DFT results

[PBEsol] BiCaBaBr (R-3m): E_form = -1.49 eV atom⁻¹
[r2SCAN] Pt3VTiSi5 (P3m1), Ag incorporated on the Pt sublattice (site 3 of 3), 1 out of 9: density of states within about 0.4 eV of the Fermi energy = 0.533 states/eV per atom, spin polarization near the Fermi level = 16.22 %, maximum spin magnetic moment on a single atom = 1.699 μB
[SevenNet-0 (machine-learned potential)] W3Ti (010) surface (Immm), 8.9 Å thick film: specific surface energy = 2.96 J/m²
[r2SCAN+SOC] Mo8W2Ta (110) surface (C2/m), 8.3 Å thick film: vacuum work function = 4.12 eV
[r2SCAN] Zr3GeN2 (P6_3/mmc): lattice parameter a = 3.235 Å, lattice constant c = 19.21 Å
[optB88-vdW] CuSr, film, in (11-20) orientation,, around 8 Å in thickness: vacuum work function = 2.93 eV
[HSE06] Ga8PAs6Sb (Cm): computed maximum gap around the Fermi energy = 0.961 eV, computed E_LUMO − E_HOMO = 0.961 eV
[r2SCAN] Fe2CoNi4 (R3m), (11-20) surface, 6.2 Å film: magnetic moment = 1.55 μ_B/atom
[HSE06] Rb2KP (Cmcm): volume per atom = 38.6 Å³ per atom
[r2SCAN] wolframite WNiO4 (010) surface, 16.9 Å thick film (remark: not the ground state): ionization potential = 7.88 eV
[HSE06] Sc6As4SeS (C2): computed bandgap energy = 0.00 eV
[r2SCAN] AgAuCa2 (Fm-3m), Cu incorporated on the Au sublattice, 1 out of 8: ΔE_sub = 1.71 eV
[optPBE-vdW] La2Rh (R-3m), (11-20) surface, 8.5 Å film: vacuum work function = 3.17 eV
[optB88-vdW] Ni5AsTe2 (I4/mmm), isolated sheet, 1L: density of states within about 0.2 eV of the Fermi energy = 0.740 states/eV per atom
[optB86b-vdW] RhSc6As2 (P-62m): density of states within about 0.2 eV of the Fermi energy = 1.384 states/eV per atom
[SG4] CuLaSrSe3 (010) surface (P2_1/m), 8.2 Å thick film: conduction band minimum below the vacuum level = 2.86 eV
[PBEsol] Y4CuSeS2 (P2/m), P substituting for Se, 1 in 4: density of states within about 0.4 eV of the Fermi energy = 0.512 states/eV per atom
[EAM (force field)] NiCoTa (I4mm) (remark: doubtful: it relaxed to a cell whose proportions differ from the given one's by over 8%): stiffness matrix element C11 = 133.3 GPa, stiffness matrix element C12 = 167.3 GPa, stiffness matrix element C13 = 131.7 GPa, stiffness matrix element C33 = 176.9 GPa, stiffness matrix element C44 = 75.52 GPa
[HSE06] ZnCuAs (P-3m1): computed bandgap energy = 0.00 eV
[PBEsol] Sc3Mg5 (Cmmm), neutral Mg vacancy (site 3 of 3), supercell of 32 atoms: density of states within about 0.4 eV of the Fermi energy = 0.978 states/eV per atom
[r2SCAN+rVV10] CuTiGeSi (P4/nmm): density of states within about 0.2 eV of the Fermi energy = 0.490 states/eV per atom
[LDA] YSiTe3, isolated sheet: ionization potential = 5.91 eV
[PET-OMat-S (machine-learned potential)] Pt3AlCu2Ti4 (Amm2): G_H = 56.23 GPa, Young's modulus (Voigt–Reuss–Hill average) = 150.6 GPa, highest zone-center phonon frequency of the computed cell = 290.3 cm^-1, mixing enthalpy with respect to I4mm Ti2CuAl2 and I4mm Ti2CuPt2 = -55.25 meV atom⁻¹, ν_H = 0.339, polycrystalline longitudinal sound velocity = 4.723 km/s
[TM] Mo2WTa (100) surface (Immm), 11.1 Å thick film: vacuum work function = 4.20 eV
[HSE06] YIrGe (Pnma), (110) surface, 5.4 Å film: computed bandgap energy = 0.00 eV
[r2SCAN] Pt4Rh5Fe (110) surface (P4/mmm), 7.7 Å thick film (remark: not the ground state): magnetic moment = 0.60 μ_B/atom
[LAK] LiAlO2 (I41/amd), (110) surface, 5.5 Å film: conduction band minimum below the vacuum level = 1.82 eV
[PBEsol] YPt5As (P4/mmm), Sn substituting for As, 1 in 4: density of states within about 0.4 eV of the Fermi energy = 0.220 states/eV per atom
[r2SCAN] Al2Zn2Ca (100) surface (I4/mmm), 6.1 Å thick film: density of states within about 0.2 eV of the Fermi energy = 0.558 states/eV per atom
[BEEF-vdW] NiIr5La8 (I-4), neutral Ir vacancy (site 1 of 2), supercell of 28 atoms: density of states within about 0.4 eV of the Fermi energy = 0.669 states/eV per atom
[LDA] CdZn2Te3 (Cmc21), (100) surface, 6.6 Å film (remark: doubtful: it includes the strain energy of another functional's geometry): specific surface energy = 0.43 J/m²
[MS-PBEl] ZrS3 (P2_1/m), I incorporated on the S sublattice (site 2 of 3), 1 out of 24 (remark: doubtful: it includes the strain energy of another functional's geometry): ΔE_sub = 1.12 eV